Simulation summary

According to PET-MAD-S 1.6 (machine-learned potential), CdZnO2 [P3m1] (+3% biaxial strain in the (0001) plane) has a strain energy Es of 10.07 meV/atom and an average in-plane stress (tensile positive) of 3.809 GPa.

At the SevenNet-l3i5 (machine-learned potential) level, Ta3WN4 [Imm2] (-1% biaxial strain in the (010) plane) shows a strain energy Es of 4.739 meV/atom and an average in-plane stress (tensile positive) of -7.048 GPa.

According to CHGNet 0.3.0 (machine-learned potential), GeFe2O4 [Fd-3m] (-0.8% uniaxial strain along [111]) has a strain energy Es of 0.250 meV/atom and a uniaxial tensile stress (negative in compression) of -0.840 GPa.

At the PBE level, α-Zn3P2 [P42/nmc] (+1.6% uniaxial strain along [100]) shows a strain energy Es of 1.303 meV/atom and a uniaxial tensile stress (negative in compression) of 1.543 GPa.

According to MS2, an isolated sheet of HfSTe (+2% biaxial strain in its plane) has a strain energy Es of 5.505 meV/atom and an average in-plane stress (tensile positive) of 1.357 N/m.

According to GFN1-xTB (tight binding), WMo3S4Se4 [P3m1] (+1.5% uniaxial strain along [11-20]) (remark: doubtful: it relaxed to a cell whose proportions differ from the given one's by over 8%) has a strain energy Es of 1.774 meV/atom and a uniaxial tensile stress (negative in compression) of 2.018 GPa.

According to PBEsol, an isolated sheet of MoS2 (-1.2% biaxial strain in its plane) has a strain energy Es of 4.904 meV/atom and an average in-plane stress (tensile positive) of -2.199 N/m.

At the EAM (force field) level, TaMo2 [Fmmm] (+0.75% biaxial strain in the (001) plane) shows a strain energy Es of 2.219 meV/atom and an average in-plane stress (tensile positive) of 2.869 GPa.

According to MEAM (force field), Fe2CoNi [Pmma] (+3% biaxial strain in the (010) plane) has a strain energy Es of 13.79 meV/atom and an average in-plane stress (tensile positive) of 4.296 GPa.

According to PET-OMat-S+D3(BJ) (machine-learned potential), KLaNBr [R3m] (-0.8% biaxial strain in the (11-20) plane) has a strain energy Es of 0.751 meV/atom and an average in-plane stress (tensile positive) of -0.609 GPa.

At the SevenNet-0+D3(BJ) (machine-learned potential) level, 2H-SnS2 [P-3m1] (+2.4% biaxial strain in the (0001) plane, other dimensions held) shows a strain energy Es of 10.94 meV/atom and an average in-plane stress (tensile positive) of 3.061 GPa.

According to CHGNet 0.3.0 (machine-learned potential), PbFe2O4 [Cc] (+2.25% shear strain between [010] and [001]) has a strain energy Es of 0.330 meV/atom and a τ of 0.289 GPa.

According to PET-OMat-S (machine-learned potential), Cs2AgSbBr6 double perovskite [Fm-3m] (-1% biaxial strain in the (001) plane) has a strain energy Es of 0.682 meV/atom and an average in-plane stress (tensile positive) of -0.311 GPa.

According to WC, Ag2CO3 [P21/m] (-0.8% uniaxial strain along [010]) has a strain energy Es of 0.248 meV/atom and a uniaxial tensile stress (negative in compression) of -0.799 GPa.

At the PBE+D3 level, BiS2 [C2/m] (-1% biaxial strain in the (001) plane) shows a strain energy Es of 1.787 meV/atom and an average in-plane stress (tensile positive) of -1.178 GPa.

At the r2SCAN level, CoPdNi2Si8 [Cm] (+1.6% biaxial strain in the (010) plane, other dimensions held) (remark: doubtful) shows a strain energy Es of 7.687 meV/atom.

According to optB88-vdW, HfTiCl8 [P2] (+3% uniaxial strain along [001], other dimensions held) has a strain energy Es of 1.691 meV/atom and a uniaxial tensile stress (negative in compression) of 0.645 GPa.

At the MACE-MPA-0 (machine-learned potential) level, B2 FeAl (+2% biaxial strain in the (110) plane, other dimensions held) shows a strain energy Es of 9.051 meV/atom and an average in-plane stress (tensile positive) of 5.713 GPa.

At the r2SCAN level, BaB6 [Pm-3m] (+3% biaxial strain in the (111) plane) shows a strain energy Es of 19.55 meV/atom and an average in-plane stress (tensile positive) of 9.228 GPa.

At the PBE+D3(BJ) level, zinc-blende AlAs (+4.5% uniaxial strain along [001], other dimensions held) shows a strain energy Es of 15.19 meV/atom and a uniaxial tensile stress (negative in compression) of 4.734 GPa.

At the MS2 level, Sn5SiGe6 [P3m1] (-3% biaxial strain in the (11-20) plane) (remark: doubtful) shows a strain energy Es of 19.65 meV/atom.

At the PET-MAD-S 1.6 (machine-learned potential) level, Ti3VC2N2 [Cm] (-3.6% biaxial strain in the (001) plane) shows a strain energy Es of 47.11 meV/atom and an average in-plane stress (tensile positive) of -23.04 GPa.

According to SevenNet-l3i5 (machine-learned potential), TiPdSi2 [Pmc21] (-2.4% uniaxial strain along [001]) (remark: doubtful: it relaxed to a cell whose proportions differ from the given one's by over 8%) has a strain energy Es of 1.872 meV/atom and a uniaxial tensile stress (negative in compression) of -1.602 GPa.

According to PBE+D3, β-Si3N4 (+0.75% biaxial strain in the (0001) plane) has a strain energy Es of 2.003 meV/atom and an average in-plane stress (tensile positive) of 4.024 GPa.

At the PBE+D3(BJ) level, In3GaSe4 [P3m1] (+2.4% uniaxial strain along [1-100], other dimensions held) shows a strain energy Es of 3.290 meV/atom and a uniaxial tensile stress (negative in compression) of 1.533 GPa.

At the PET-MAD-S 1.6 (machine-learned potential) level, TiSn2Si3O12 [P2] (-1% biaxial strain in the (100) plane) shows a strain energy Es of 0.527 meV/atom and an average in-plane stress (tensile positive) of -0.545 GPa.

According to PET-OMat-S (machine-learned potential), beta-cristobalite SiO2 [Fd-3m] (+3.6% uniaxial strain along [001]) has a strain energy Es of 6.057 meV/atom and a uniaxial tensile stress (negative in compression) of 3.237 GPa.

According to PET-OMat-S (machine-learned potential), HfSiO4 [Cmmm] (+1.5% uniaxial strain along [001], other dimensions held) has a strain energy Es of 3.420 meV/atom and a uniaxial tensile stress (negative in compression) of 6.919 GPa.

According to r2SCAN+rVV10, Rb2NiTe2 [Immm] (-1% uniaxial strain along [010]) has a strain energy Es of 0.343 meV/atom and a uniaxial tensile stress (negative in compression) of -0.322 GPa.

According to PET-OMat-S (machine-learned potential), Ru2CoNiAl4 [R-3m] (+3.6% uniaxial strain along [0001]) has a strain energy Es of 13.25 meV/atom and a uniaxial tensile stress (negative in compression) of 8.852 GPa.

According to PBEsol, Sc3In2N5 [I4/mmm] (+1% biaxial strain in the (001) plane) has a strain energy Es of 2.509 meV/atom and an average in-plane stress (tensile positive) of 3.565 GPa.

According to MACE-MPA-0 (machine-learned potential), Fe3Co4PtPd4 [Pmm2] (-1.5% biaxial strain in the (010) plane) has a strain energy Es of 4.716 meV/atom and an average in-plane stress (tensile positive) of -3.856 GPa.